* tetragonal Rb₂CdBr₄ (rubidium cadmium bromide) in I4/mmm, no. 139: GGA-PBEsol Debye temperature (elastic) 131.4 K
* rhombohedral Tl₃AsSe₃ in R3m, no. 160, at a pressure of 1 GPa: HSE03 theoretical band gap 1.0 eV [observed: Tl3AsSe3 (R3m) at ambient pressure: band gap 1.3 eV]